DFT (PBEsol) gives Pd6CuIn5 (space group C2/m) a density of states within about 0.4 eV of the Fermi energy of 0.378 states/eV per atom. DFT (PBEsol) gives Ti incorporated on the Nb sublattice (Ti_Nb) in Nb2Ge (space group I4/mcm) (1-in-16 replacement) a density of states within about 0.4 eV of the Fermi energy of 0.716 states/eV per atom. DFT (PBEsol) predicts that Ni3Pt (space group P63/mmc) has a density of states within about 0.4 eV of the Fermi energy of 1.611 states/eV per atom, a spin polarisation of the electronic states near the Fermi level of -57.67 %, a shear modulus (VRH average) of 79.26 GPa, a VRH Young's modulus of 214.3 GPa, an elastic tensor component C11 of 376.0 GPa and an elastic tensor component C12 of 187.2 GPa. DFT (PBEsol) gives neutral antisite Pd on the Pt sublattice (Pd_Pt) in PtPd4Cu3 (space group Pmma) (cell size N_atoms = 32) a density of states within about 0.4 eV of the Fermi energy of 0.948 states/eV per atom. DFT (PBEsol) predicts that Pt incorporated on the Ir sublattice (Pt_Ir) in IrNi2 (space group I4/mmm) (Pt doping level: 11.1%) has a density of states within about 0.4 eV of the Fermi energy of 1.715 states/eV per atom. SCAN+rVV10 predicts that V2Cr3 (space group I4/mmm) has a density of states within about 0.4 eV of the Fermi energy of 0.740 states/eV per atom. r2SCAN+SOC gives Sn incorporated on the In sublattice (Sn_In) (next to 4 Sb) in In3NSb2 (space group I-4m2) (1-in-15 replacement) a density of states within about 0.4 eV of the Fermi energy of 0.186 states/eV per atom. r2SCAN+rVV10 gives Mg incorporated on the Ti sublattice (Mg_Ti) (site 1 of 3) in Ti4CoCu3 (space group P4mm) (1-in-16 replacement) a density of states within about 0.4 eV of the Fermi energy of 0.719 states/eV per atom, a spin polarisation of the electronic states near the Fermi level of -17.62 %, a net spin magnetic moment per cell of 7.001 μB and a largest single-site spin moment (m_max) of 1.658 μB. r2SCAN+rVV10 predicts that a neutral Ni vacancy (V_Ni) in Co3NiP4 (space group Pm) (cell size N_atoms = 32) has a density of states within about 0.4 eV of the Fermi energy of 0.472 states/eV per atom. DFT (PBEsol) predicts that Ga incorporated on the Zn sublattice (Ga_Zn) in B2 YZn (1-in-16 replacement) has a density of states within about 0.4 eV of the Fermi energy of 0.894 states/eV per atom. DFT (PBEsol) gives neutral antisite Ti on the P sublattice (Ti_P) in TiPt5P (space group P4/mmm) (cell size N_atoms = 28) a density of states within about 0.4 eV of the Fermi energy of 0.547 states/eV per atom. DFT (PBEsol) predicts that GeNb2SiSb2 (space group P-4m2) has a density of states within about 0.4 eV of the Fermi energy of 0.237 states/eV per atom. BEEF-vdW gives Hf2Ti2Cr3N7 (space group R3m) a density of states within about 0.4 eV of the Fermi energy of 0.310 states/eV per atom, a spin polarisation of the electronic states near the Fermi level of -32.84 % and a largest single-site spin moment (m_max) of 2.226 μB. rev-vdW-DF2 predicts that a neutral Zr vacancy (V_Zr) in ZrPd2Si2 (space group Cmc21) (cell size N_atoms = 30) has a density of states within about 0.4 eV of the Fermi energy of 0.435 states/eV per atom. DFT (r2SCAN) predicts that a neutral native B interstitial (B_i) in CaFeB (space group P4/nmm) (cell size N_atoms = 24) has a density of states within about 0.4 eV of the Fermi energy of 0.539 states/eV per atom, a spin polarisation of the electronic states near the Fermi level of -33.12 %, a net spin magnetic moment per cell of 11.31 μB and a largest single-site spin moment (m_max) of 1.745 μB. HISS gives a neutral S interstitial in NbW3S7Se (space group Cm) (24-atom cell) (remark: doubtful: the cells may differ in a second way, such as a distortion that only some of them made, so their differences needn't come from the stated change) a density of states within about 0.4 eV of the Fermi energy of 0.166 states/eV per atom.